Al2Ga2NP3 (No. 156) by SevenNet-l3i5+D3(BJ) (machine-learned potential) (remark: without LO-TO splitting) -> maximum zone-center phonon frequency (no LO-TO splitting) 510 1/cm
SnZn4La2Ge3 (No. 21), Si_Ge defect (4-fold site), 1 in every 9 substituted by GGA-PBEsol -> DOS within ~0.4 eV of EF 0.414 states/eV per atom
YTi2Ga2 (I4/mmm), (100) surface, 8.0 Å film by SCAN+rVV10 -> magnetic moment 0.56 μB/atom
ZnCd3S3Se (No. 38), V_S⁰ defect (next to 3 Cd and 1 Zn), 32-site supercell, all Δμ = 0 relative to the elemental phases by PET-OMAD-S+D3(BJ) (machine-learned potential) -> formation energy E_f 2.27 eV
Ni2CoSe4 (No. 12) by r2SCAN meta-GGA -> mean atomic volume 16.3 Å3/atom
Al4CdAs4S (No. 160), Ge_Al defect (site 3 of 4), 1 in every 16 substituted by MS-B86bl (remark: doubtful: it includes the strain energy of another functional's geometry) -> substitution energy 1.77 eV
Mg4SnGeO8 (Cm) by MACE-MPA-0 (machine-learned potential) -> mean atomic volume 10.4 Å3/atom
NaCd4P3 (R-3m), (11-20) surface, 6.5 Å film by TM -> valence band maximum below the vacuum level 4.66 eV
Ir8FeMnTa6 (No. 71) by OFR2 -> DOS within ~0.4 eV of EF 0.582 states/eV per atom, spin polarisation in the vicinity of the Fermi level 5.75 %, maximum local spin moment 2.265 μB
SnNb5 (100) (No. 65), thickness t = 9.2 Å by GGA-PBEsol -> DOS within ~0.2 eV of EF 0.950 states/eV per atom
Pt2NiAl3 (R3m), Ga substituting for Al (site 1 of 3), 1 in 12 by GGA-PBEsol -> DOS within ~0.4 eV of EF 0.508 states/eV per atom
YLa2Mg (100) (No. 119), thickness t = 7.4 Å by GGA-PBEsol -> DOS within ~0.2 eV of EF 1.553 states/eV per atom
AuMnO3 (No. 2), H_O defect (next to 1 Au and 2 Mn), 1 in every 18 substituted by r²SCAN+rVV10 (remark: not the ground state) -> total spin magnetic moment of the cell 25 μB, maximum local spin moment 3.952 μB
HfBa6O8 (No. 225), Ar_i⁰ defect, 30-site supercell, all Δμ = 0 relative to the elemental phases by MS1 (remark: doubtful: it includes the strain energy of another functional's geometry) -> formation energy E_f 0.38 eV
Al5ZnS8 (No. 119) by DFT-LDA -> DOS within ~0.4 eV of EF 0.171 states/eV per atom
Pd4Hf3Si4 (No. 71) by PET-MAD-S 1.6 (machine-learned potential) -> isotropic shear modulus μ (Hill approximation) 79.87 GPa, isotropic Young's modulus in the Voigt–Reuss–Hill (VRH) scheme 207.7 GPa, VRH Poisson's ratio 0.300